We ran r2SCAN on the (0001) surface of Cs4Rb8Cu12SbO4(AsO4)7 (R3m) and found that its surface energy is 0.36 J m⁻².